Simulation summary

We ran RPBE//rev-vdW-DF2 on adsorbed AlI3 on the Al-terminated ZrAl3(110) slab in the D0₂₃ structure (remark: the same calculation in rev-vdW-DF2 missed its lab check on binding energies; some starts fell apart, so it may be short-lived) and found that its free energy of adsorption with harmonic vibrational contributions at 200 °C and 10 Pa is -0.17 eV, its free energy of adsorption with harmonic vibrational contributions at 300 °C and 10 Pa is 0.10 eV and its free energy of adsorption with harmonic vibrational contributions at 400 °C and 10 Pa is 0.36 eV. When F migration by the interstitial mechanism in Ta4N3 in I4/mmm (on the way F takes a site of N and pushes that atom out) is calculated with r²SCAN+rVV10 on rescaled r²SCAN geometries (remark: not checked against measurements), the migration barrier for 3D diffusion without ZPE correction is 2.61 eV and the energy barrier to diffusion in 3D with zero-point vibrational energy from r2SCAN is 2.61 eV. We ran DFT-PBEsol on the band of the bend of SiH bonded to three Si (the higher in wavenumber of 2 such; 2 modes per cell) at the reacting site after the step Ge2H6(g) → GeH3* + GeH3* (at two bonded surface atoms (bare Ge and bare Ge)) on otherwise H-covered Si(110) (1.3 nm² cell) (remark: the product may have lower forms) and found that its mean harmonic wavenumber weighted by IR intensity is 606 cm-1. When NbN in Fm-3m (under a constant hydrostatic tension of 2 GPa, in tension along [100], other stresses relaxed, stress and strain counted from the hydrostatic state) is calculated with DFT-r2SCAN (remark: in r2SCAN the structure is unstable, or nearly so, even before it's strained), the transverse strain ε_[010] under an applied tensile strain of 15% is -2.5 %. We ran r²SCAN+rVV10 on the band of the antisymmetric stretch of H bonded to Mo and Si (mixed with the symmetric stretch of H bonded to Mo and Si; 2 modes per cell) at the reacting site before the step Cl* + SiH3* → SiH3Cl (earlier: SiH3Cl dissociates at its bond to Cl) on clean Mo(110) surface (1.1 nm² cell) and found that its assigned motion's contribution to the vibrational band is 60 %. We ran HISS on an In DB (neighbors: 2 As, 1 O) near the Al2O3/InAs(001) interface (In-terminated InAs) (0.5 Å into the InAs from interface 2, the lower cation-terminated (001) face of InAs against Al2O3) (remark: one site in one model; shallow levels aren't counted; a nearby site is lower; a lower state of another sort isn't counted) and found that its thermodynamically stable charge state for all Fermi levels in the InAs gap is 1 e. We ran PBEsol ΔSCF on r²SCAN+rVV10 geometries on a surface O atom (bonded to 3 Hf; 3.8 Å below the adsorbate-free surface's top heavy atom) beside reacted Al(NMe2)3 (turned into C6H19AlN3 (with H from the slab, on Hf and O)) on a-HfO2 with OH coverage of 6.7 nm⁻² (coverage 0.84 per nm²) (remark: its lab check passed, but had no case like this; one small patch, and a learned potential made the glass; other products may be lower) and found that its O 1s core-level binding energy (CLBE, from the surface's pre-adsorption vacuum level, aligned to one measured peak) is 534.47 eV and its oxygen 1s core-electron binding energy shift (ΔCEBE) from the same level in the substrate is -0.04 eV. We ran DFT-HSE06 on H_i defect in amorphous In-Sn oxide, cation ratio In:Sn = 9:1 (mean over samples, Fermi level at the conduction band minimum, against ½H2) (remark: a learned potential made the glass; the activation energy is too high, to judge by measurements on In-Ga-Zn oxides) and found that its formation plus migration energy for long-range diffusion, from the lowest-energy site, charge state +1 is -0.37 eV. When isolated Mn atom on substrate-free 1H-MoSe2 single layer with two side-by-side through-thickness Se divacancies (where it lands, in a periodic sheet of 77 atoms) is calculated with r²SCAN+rVV10, the HOMO energy relative to the vacuum level on the atom's side is -5.21 eV and the LUMO level, with the atom-side vacuum level as zero is -4.80 eV. We ran r²SCAN ΔSCF on an O atom (of a hydroxyl; neighbours Ga at 1.92 Å (which has 4 O), Zn at 2.01 Å (4 O), Zn at 2.28 Å (5 O); H at 1.025 Å; 1.02 Å from the defect) at interstitial H (charge +1; as a hydroxyl; nearest metals Ga at 2.2 Å, Ga at 2.4 Å, Zn at 2.5 Å, Zn at 2.7 Å and Zn at 2.9 Å) in amorphous Ga-Zn oxide (Ga:Zn = 1:2) (remark: a learned potential made the glass; without the cell's charged background, about 0.2 eV higher per unit of positive charge) and found that its O 1s core-level binding energy shift relative to the O average in the defect-free film is 1.10 eV. We ran LAK on r²SCAN geometries on a Ga atom (bonded to 4 O; 3.75 Å from the defect) at interstitial H (charge -1; as H on metal; nearest metals Ga at 1.6 Å, Ga at 2.9 Å, In at 3.4 Å, In at 3.4 Å and Ga at 3.5 Å) in amorphous In-Ga mixed oxide with a molar In-to-Ga ratio of 1:5 (remark: such values missed their lab check; a learned potential made the glass; usually not the lowest form at this charge) and found that its quadrupole interaction constant C_Q of the ⁷¹Ga nucleus is -14.8 MHz. When a (597)-oriented surface of CoSi2 (fluorite structure, unreconstructed, terrace ending in a whole Si-Co-Si layer, vicinal to (111), third lowest-energy edge termination in PBEsol at midway chemical potentials, whose least coordinated atom is Co with 4 neighbours, with 1 fewer Si atom per period than the crystal and its terraces would have) is calculated with RPBE on rescaled PBEsol geometries (remark: not checked against measurements), the surface energy per unit area (chemical potentials midway between the pure elements' limits) is 1.61 J m-2. When the N-terminated (10-11) surface of epsilon-phase TaN containing one Rh-on-Ta point defect at a depth of 0.6 Å is calculated with r²SCAN+rVV10 on rescaled rev-vdW-DF2 geometries (remark: the same calculation in rev-vdW-DF2 missed its lab check on pure metals), the substitutional formation energy E_form (Rh supplied by solid rhodium, Ta removed to solid tantalum) is 1.71 eV. When a Zn atom (bonded to 4 O; 3.74 Å from the defect) at an O vacancy (charge +2; the missing O was bonded to 2 Ga and 1 Zn; nearest metals Ga at 1.8 Å, Zn at 2.4 Å, Ga at 2.5 Å, Ga at 3.2 Å and Ga at 3.5 Å) in amorphous Ga-Zn mixed oxide with a molar Ga-to-Zn ratio of 5:1 is calculated with DFT-r2SCAN (remark: not checked against measurements; a learned potential made the glass; without the cell's charged background, about 0.2 eV higher per unit of positive charge; with the core hole its sign may differ), the initial-state Zn 1s core-level binding energy shift relative to the Zn average in the defect-free film is -0.09 eV and the initial-state zinc 1s core-electron binding energy minus that of the same atom without the defect is 0.15 eV. When an N atom (in C6H18N3Zr; bonded to 2 C and Zr) of the adsorbed product of the step Zr(NMe2)4 → Zr(NMe2)3* + NMe2* on bare, unpassivated (100) TiN (coverage 0.86 per nm²) is calculated with r²SCAN+rVV10 (remark: the program warned about the relaxation's electronic state; the product may have lower forms), the smallest bonded N–C distance is 1.44 Å, the longest N–C bond is 1.45 Å, the d_N-Zr is 2.05 Å and the perpendicular height above the outermost heavy atom of the adsorbate-free substrate is 3.5 Å. We ran DFT-HSE06 on a complex of substitutional fluorine on the oxygen site and substitutional lithium on the gallium site in monoclinic Ga2O3 (charge +1, spin 1, on the Ga site with 4 O at a mean 1.84 Å and the O site with 3 Ga at a mean 1.91 Å, about Cs symmetry, nucleus: Ga with 4 O at 1.83 to 1.86 Å, 3.27 Å from the atom with the most spin) (remark: the isotropic part lacks core polarization) and found that its A_iso(⁶⁹Ga) is -18.8 MHz and its dipolar hyperfine coupling T(⁶⁹Ga) (A∥ = A_iso + 2T) is 0.41 MHz.